Calculated properties

1. MgCd3SeTe3 in R3m: PBEsol compression modulus 42 GPa
2. Ti4NbVSi4 in P4/m: PBEsol compression modulus 168 GPa
3. CaSc2AlO in P4/mmm: PBEsol compression modulus 88 GPa
4. CaZrIr2 in P4/mmm: HSE06 compression modulus 130 GPa
5. RuCu in I4_1/amd: PET-OMat-S (machine-learned potential) compression modulus 204 GPa
6. TiAuGa2 in P4/mmm: HSE06 compression modulus 130 GPa
7. TaRu3Ga2 in P4/mmm: HSE06 compression modulus 244 GPa
8. CsTaOBrF3 in P1: rVV10 compression modulus 18 GPa
9. NbBTe in R-3m: HSE06+D3(BJ) compression modulus 110 GPa
10. CoCuSn4 in P4/mmm: PET-OMat-S (machine-learned potential) compression modulus 62 GPa
11. Ti6Sn2O in P-3m1: MACE-MPA-0 (machine-learned potential) compression modulus 137 GPa
12. Ga3BAsSb2P in Pm: PET-OMAD-S (machine-learned potential) compression modulus 67 GPa
13. Mg2Sn3S3Se2 in R-3m: PBEsol compression modulus 63 GPa
14. InGaAl2Sb2As2 in Cm: PET-OMat-S (machine-learned potential) compression modulus 51 GPa
15. ZrZnGa2 in P4/mmm: PBEsol compression modulus 114 GPa
16. InGaSb2 in C222: PBEsol compression modulus 58 GPa
17. Sc3GaPb in Pm-3m: PET-OMAD-S (machine-learned potential) compression modulus 56 GPa
18. LaZrPd2Sb2 in P-3m1: MACE-MPA-0 (machine-learned potential) compression modulus 96 GPa
19. Rh5Sb3 in Cmmm: PBEsol compression modulus 184 GPa
20. Li3MgZn6Al2 in R3m: PBEsol compression modulus 61 GPa
21. ZrCo3B in Pm-3m: LDA compression modulus 247 GPa
22. Ca2PbCl6 in C2/m: rVV10 compression modulus 29 GPa
23. rock-salt RbI in Fm-3m: PBEsol compression modulus 11 GPa [experiment: bulk modulus 10.6 GPa (rocksalt, 293 K)]
24. CdScAsSe in R3m: LDA compression modulus 61 GPa